Simulation summary

| crystal | space group | theory | formation energy [eV per atom] | expt. |
|---|---|---|---|---|
| Ti5Se3S3Cl8 | P3 | r2SCAN+rVV10 | -1.64 | - |
| Ra2SrUO6 | R-3 | r²SCAN | -3.28 | - |
| Rb2Fe3U2O10 | P1 | GGA-PBEsol | -2.09 | - |
| SrZn(CO3)2 | R-3 | HSE | -1.93 | - |
| CsOH·2H2O | I4mm | r²SCAN | -1.21 | - |
| CrSi2-type WAl2 | - | r²SCAN | -0.02 | - |
| Nb2BC | P-3m1 | r²SCAN | -0.63 | - |
| LiSr2AlS4 | P21 | GGA-PBE | -1.71 | - |
| Rb3LuBr6 | P21/c | r2SCAN+rVV10 | -2.05 | - |
| FeBe5 | P-3m1 | r²SCAN | -0.09 | - |
| strontium tellurite | R3m | r²SCAN | -1.91 | - |
| La2Mg3Os | P4/mmm | r²SCAN | -0.06 | - |
| Ba(OH)2·3H2O | Pm | r²SCAN | -1.35 | Ba(OH)2(H2O)3 (Pnma): formation enthalpy = -442 kcal/mol (298 K) |
| Be5O2N2 | P63/mmc | GGA-PBE | -1.75 | - |
| AgBiTe2 | R-3m | r2SCAN+rVV10 | -0.18 | - |
| Cs2MgMn4Sb4 | Amm2 | r²SCAN | -0.42 | - |
| NaFeO2·H2O | P212121 | r2SCAN+rVV10 | -1.48 | - |
| Cs2Zn3S4 | P42/mcm | HSE | -1.07 | - |
| LuOsBeSi2 | I-4m2 | GGA-PBE | -0.49 | - |
| K2FeN2 | I4/mmm | r²SCAN | 0.29 | - |
| cubic Laves phase YCo2 | - | r²SCAN | -0.08 | - |
| Ti6Sn2N | P-3m1 | r²SCAN | -0.76 | - |
| PbSn2F6 | P1 | r2SCAN+rVV10 | -2.47 | - |
| cubic rubidium hexafluorogermanate | - | r2SCAN+rVV10 | -3.04 | - |